Calculated properties

bare (111)-oriented iridium surface, Ti atom (bonded to 4 Br, and to 4 Ir of the surface) of intact adsorbed TiBr4, coverage 0.98 per nm²
functional: PBEsol ΔSCF on r2SCAN+rVV10 geometries
remark: its lab check passed, but had no case like this; its calibration, in a metal, may not carry over; less sure for a transition metal in a compound
BE(Ti 2p3/2) relative to the Fermi edge with single-line experimental calibration: 454.96 eV

freestanding (010)-oriented antipolar Pbca ZrO2 thin film with a thickness of 6 cation layers, indexed on a 10.1 × 5.3 × 5.1 Å cell, with 2 HF taken up on each face per 51 Å² cell
functional: PBEsol on r2SCAN+rVV10 geometries
remark: not checked against measurements; sensitive to the arrangement of H
absolute value of the vacuum-level discontinuity across the film: 0.01 eV

N2OSi2, knocked-on silicon atom, sinoite structure, axes c < b < a, bonded to 3 N and 1 O, 200-atom cell at 0 K, kicked along [-0.25 0.69 1], 46° from pointing at a bonded neighbour, on a line that passes 0.5 Å from the O atom 3.3 Å ahead, one trajectory after a recoil of 46.9 eV
functional: r2SCAN molecular dynamics
PKA displacement at t = 37.13 fs: 2.70 Å
PKA displacement at t = 54.69 fs: 2.95 Å
PKA displacement at t = 82.48 fs: 2.97 Å
PKA displacement at t = 122.83 fs: 2.48 Å
PKA displacement at t = 184.75 fs: 0.65 Å
PKA displacement at t = 275.48 fs: 0.13 Å

N substituting for O near the a-Al2O3/a-InGaZnO4 interface, 2.7 Å into the amorphous Al2O3 from interface 1
functional: HSE06
remark: one site in one model; one charge is only metastable; includes a wider rearrangement of the stack; an unsure charge correction; its depth differs with its charge; this method missed its lab check
Et − Ev (+4/+3), a-InGaZnO4: 2.71 eV

polar orthorhombic HfO2 (space group 29) with cation-site Li at 6.25% and compensating O vacancies on 4.69% of the O sublattice, stress-free, one quasi-random Hf30Li2O61 cell, single domain, axis 1 the long one and 3 along the polarization as counted from fluorite
functional: r2SCAN+rVV10
remark: not checked against measurements
piezoelectric strain coefficient d33,f of a laterally clamped film, along c: -0.96 pm/V

single In atom adsorbed on the bare Ta-terminated θ-TaN(0001) surface
functional: RPBE
remark: the same calculation in r2SCAN+rVV10 missed its lab check on barriers
lowest hopping diffusion barrier: 0.067 eV

product complex for the gas-phase ligand-exchange reaction MoH(O)2Cl + AlH3 → MoH2(O)2 + AlH2Cl, singlet
functional: ωB97M-V//ωB97X-D3(BJ)
remark: not checked against measurements
relative enthalpy at 298 K (vs. separated reactants): -184.5 kJ/mol

BN [No. 216], complex of a carbon-on-boron substitution and a carbon-on-boron substitution, charge 0, C2v symmetry, atom: one of the defect's two C, with 3 N and 1 C as neighbours
functional: r2SCAN
Einstein wavenumber ν̃_E in the stiffest direction with the remaining atoms held fixed: 1054 cm-1
Einstein wavenumber along the intermediate principal axis (all other atoms fixed): 1043 cm-1
lowest principal Einstein frequency of the atom with the rest of the lattice held fixed: 809 cm-1

CoSi2 [No. 225], F bound to the Co vacancy
functional: PBEsol on rescaled r2SCAN geometries
remark: not checked against measurements
base-10 logarithm of the number of vacancies per host atom needed to bind half of the fluorine atoms at 100 °C: -15.7
base-10 logarithm of the number of vacancies per host atom needed to bind half of the fluorine atoms at 400 °C: -8.7
base-10 logarithm of the number of vacancies per host atom needed to bind half of the fluorine atoms at 800 °C: -5.4

oxygen vacancy in amorphous Ga–Zn–O (Ga:Zn = 1:1), 32 sampled sites that can trap electrons, Fermi level at the conduction band minimum
functional: HSE06 (relaxed in HSE06)
remark: a learned potential made the glass; not checked against measurements
percentage of sites with q = +2 as the lowest-energy charge state: 16 %

zinc- and hafnium-codoped wurtzite AlN, with 8.33% and 8.33% of cation sites occupied, respectively, (0001) film at +3% biaxial strain, one quasi-random Al40Zn4Hf4N48 cell, lowest unconstrained path found for polarization reversal in 48 formula units
functional: PBEsol
remark: not checked against measurements
polarization switching barrier: 65.1 meV per formula unit

α-cristobalite SiO2(101) with a single-silanol density of 4.9 nm⁻², gain peak (mostly the O-H stretch of weakly hydrogen-bonded OH bonded to Si; the lower in wavenumber of 2 such) in the infrared difference spectrum (after less before, reacting groups only, field normal to the surface, 20 cm-1 line width) of the step O-H* + HfI4 → O-HfI3* + HI, 1.6 nm² cell
functional: r2SCAN+rVV10
remark: such values missed their lab check in r2SCAN+rVV10; the product may have lower forms
harmonic frequency: 3616 cm-1

In at the P site near the interface of pseudomorphic In0.5Ga0.5As on an InP(001) substrate, 8.1 Å into the InP from interface 1, at a site bonded to 4 In
functional: HISS
remark: one site in one model; not converged with the cell's size; the same calculation in HSE06 missed its lab check
effective correlation energy U for defect charge q = +1: 0.48 eV

AlSb [No. 216], cleavage along the (100) plane, cut between atomic planes 1.54 Å apart, with Al outermost on one side and Sb on the other
functional: r2SCAN
remark: may depend on the slab's thickness
unrelaxed W_sep at large separation: 3.158 J/m2

gas-phase dissociation AsMe2(OtBu)⁻ → AsMe2⁻ + OtBu
functional: ωB97M-V//ωB97X-D3(BJ)
remark: not checked against measurements; the ion is at best metastable
E_diss at 0 K: 1.85 eV

non-crystalline InGaZnO4 carrying 6.9 OH per nm² of surface, Co atom (in a molecule with no bond to the surface; bonded to 7 C) of intact adsorbed CoCp(CO)2, coverage 0.86 per nm²
functional: HSE06 ΔSCF on r2SCAN+rVV10 geometries
remark: not checked against measurements; one small patch, and a learned potential made the glass; the surface is metastable, as it has a lower form; less sure for a transition metal in a compound
Co 2p3/2 binding energy shift with respect to Co bonded to 7 C in gas-phase CoCp(CO)2: -0.28 eV

cubic BN (F-43m) with Sn on 1.56% of the B sites (1.3×10²¹ cm⁻³), periodic array of neutral dopants, at the undoped r2SCAN lattice, no spin-orbit coupling
functional: HSE06 on r2SCAN geometries
remark: not checked against measurements
number of conduction-band electrons per donor: 1
calculated host Eg without dopants: 5.786 eV

CH3CH2O adsorbed on the Ru(0001) surface precovered with 11.8 × 10^14 F atoms/cm², 1.02 nm² cell
functional: rev-vdW-DF2
net atoms-in-molecules (AIM) charge of the adsorbate: -0.24 e
adsorption-induced work function change: -0.84 eV
wavenumber of the stiffest harmonic adsorbate mode: 3075 cm-1

amorphous oxide of In and Zn in the atomic ratio 1:1, Zn atom (bonded to 4 O; 2.82 Å from the defect) at interstitial H (charge -1; as a hydroxyl; nearest metals In at 2.5 Å, In at 2.5 Å, In at 2.7 Å, Zn at 2.8 Å and In at 2.9 Å)
functional: r2SCAN
remark: not checked against measurements; a learned potential made the glass; it may ionize in a larger cell; metals trap two of the electrons, and in HSE06 such forms are almost never as stable as charge +1; without the cell's charged background, about 0.2 eV higher per unit of positive charge; with the core hole its sign may differ
initial-state Zn 1s binding energy relative to the average for zinc in the defect-free film: 0.41 eV
defect-induced initial-state shift in the Zn 1s binding energy of the same atom: 0.39 eV

a-ZnSnO3, reaction Zn-O + HF → Zn-F + H-O of one molecule with one Zn-O bond, at one 2.07 Å bond picked for a low transition state, with the attacked Zn bonded to 4 O, and the leaving O to 3 Zn and 1 Sn at angles of 97°, 111° and 125° to the bond, before the molecule comes
functional: r2SCAN+rVV10
remark: a learned potential made the glass
Bader effective charge of the Zn being attacked: 1.32 e
partial charge (Bader) on the leaving O: -1.26 e

antiparallel bilayer of H-WTe2 on HfS2 with its upper layer shifted 7/12 of the cell's long diagonal from AbC CbC stacking, sites lettered from the bottom, anions in capitals, strained to a common lattice, AbC AcA is at 1/3
functional: r2SCAN+rVV10
remark: not checked against measurements; rough, as the gap is nearly or fully closed
energy relative to AbC AcA stacking: 29.51 meV per unit cell
vertical separation between the closest atomic planes of neighboring layers: 3.444 Å
ΔV (top vacuum − bottom vacuum): 272.7 mV

tetragonal-phase (P4mm) PbTiO3(001) with NbO2-terminated SrNbO3(001) top and bottom contacts shorted together, 17 cation planes thick, ending in PbO, cubic perovskite SrNbO3 strained to fit the film, started as one domain, polarity named as it started, at the interface that the polarization points toward
functional: r2SCAN+rVV10
remark: not checked against measurements; the film split into two opposed domains, so its polarization and field are only means; the relaxation didn't fully converge; the film reconstructed here
height of the first electrode layer above the film's outermost cations: 2.58 Å
buckling Δz of the first electrode plane: 0.26 Å
Bader charge per unit area of the electrode half nearer the interface: 2.75 e/nm²
mean QTAIM charge of the outermost O atoms in the film: -1.25 e
largest outward offset of the film's O from its terminal cation layer: 0.51 Å

4H-SiC [P63mc], vacancy of Si next to interstitial F, on the quasi-cubic site of Si, net spin 1 μB at charge -2 and 0 μB at charge -3
functional: r2SCAN
remark: such energies were too low in their lab check
vertical excitation energy from the defect level to the CBM, initial charge state -3: 0.32 eV
classical (Franck-Condon) emission energy for radiative hole capture at charge -3: 2.29 eV

a-ZrO2/a-Al2O3 interface with a nearby oxygen vacancy, 5.2 Å into the amorphous Al2O3 from interface 1, at a site bonded to 3 Al
functional: HSE06
remark: one site in one model; a metastable level; this method missed its lab check; includes rebonding
charge transition level above the a-ZrO2 VBM for +1 → 0, at the fixed geometry of the initial charge state: 4.15 eV
reorganisation energy released in charge state 0 after vertical charge transition from +1: 1.78 eV
charge transition level above the a-ZrO2 VBM for 0 → +1, at the fixed geometry of the initial charge state: 0.54 eV
reorganisation energy released in charge state +1 after vertical charge transition from 0: 1.83 eV
mass-weighted atomic displacement on charge capture or emission, ΔQ (+1/0): 12.0 amu^½ Å

amorphous oxide of In and Zn in the atomic ratio 1:2, O atom (neighbours In at 2.06 Å (which has 3 O), In at 2.19 Å (6 O), In at 2.20 Å (6 O); 1.71 Å from the defect) at an O vacancy with two H 4.1 and 4.2 Å away (charge 0; as two H on metals; the missing O was bonded to 4 In; the metals nearest to the vacant site are In at 2.3 Å, In at 2.6 Å, In at 2.6 Å, In at 2.8 Å and Zn at 3.0 Å)
functional: r2SCAN ΔSCF
remark: not checked against measurements; a learned potential made the glass
XPS chemical shift ΔEb of the O 1s level relative to its mean in the defect-free film: -0.50 eV

GeOF(OH)²⁻ (aq), trigonal pyramidal, singlet
functional: B3LYP-D4/C-PCM with no outer waters
harmonic wavenumber of the highest-frequency mode: 3780 cm-1

interstitial H in amorphous Ga-Sn-Zn-O with an Ga:Sn:Zn atomic ratio of 1:2:4, charge +1, as a hydroxyl whose O is bonded to Zn at 2.08 Å, Sn at 2.17 Å, Zn at 2.20 Å, with the next O 2.15 Å from H
functional: r2SCAN
remark: a learned potential made the glass; this method's wavenumbers just missed their lab check
harmonic O-H stretching frequency: 3644 cm-1
d(O–H): 0.972 Å
Bader net charge on hydrogen: 0.58 e

N5Ta4 [No. 87], Bi_i migration
functional: r2SCAN
remark: not checked against measurements
energy of the true interstitial relative to the lowest-energy configuration, in which it occupies a host site: 1.13 eV

an O vacancy near the interface of amorphous HfO2 on monolayer WSe2, 6.3 Å into the amorphous HfO2 from interface 1, at a site bonded to 3 Hf
functional: TASK
remark: one site in one model; one charge is only metastable; the glass itself may hold the carrier; a nearby site is lower; a lower state of another sort isn't counted; includes a wider rearrangement of the stack; not converged with the cell's size; a lower structure may be missing; the same calculation in HSE06 missed its lab check
trap level Et(+2/+1) measured from EV of the WSe2 monolayer: 2.48 eV
trap level Et(+2/0) measured from EV of the WSe2 monolayer: 2.37 eV

clean RuAl(110), surface Ru atom (bonded to 6 Al and 4 Ru, and to 3 C of the adsorbate; 0.4 Å above the adsorbate-free surface's top heavy atom) beside intact adsorbed (2,4-dimethylpentadienyl)(ethylcyclopentadienyl)ruthenium, coverage 1.00 per nm²
functional: PBEsol ΔSCF on r2SCAN+rVV10 geometries
remark: its lab check passed, but had no case like this; partly dissociated, with a bond stretched by over 18%
Ru 3d5/2 core-level shift with respect to the substrate line: 0.71 eV

amorphous oxide of Ga and Zn in the atomic ratio 2:1, O atom (of a hydroxyl; neighbours Ga at 1.90 Å (which has 4 O), Zn at 2.11 Å (5 O), Zn at 2.14 Å (5 O); H at 1.000 Å; 1.0 Å from the defect) at interstitial H (charge +1; as a hydroxyl; nearest metals Ga at 2.3 Å, Zn at 2.4 Å, Ga at 2.5 Å, Ga at 2.5 Å and Zn at 2.6 Å)
functional: LAK ΔSCF on r2SCAN geometries
remark: a learned potential made the glass; without the cell's charged background, about 0.2 eV higher per unit of positive charge
XPS chemical shift ΔEb of the O 1s level relative to its mean in the defect-free film: 0.80 eV

gaseous AlCl(NMe3), name: chloro(trimethylamine)aluminium
functional: binary-encounter-Bethe (BEB) theory on G0W0 levels//ωB97X-D3(BJ)
remark: not checked against measurements
total electron-impact ionization cross section at 50 eV: 18.3 Å²
total electron-impact ionization cross section at 70 eV: 18.8 Å²
total electron-impact ionization cross section at 100 eV: 17.8 Å²
total electron-impact ionization cross section at 200 eV: 13.6 Å²
total electron-impact ionization cross section at 500 eV: 7.78 Å²
total electron-impact ionization cross section at 1000 eV: 4.66 Å²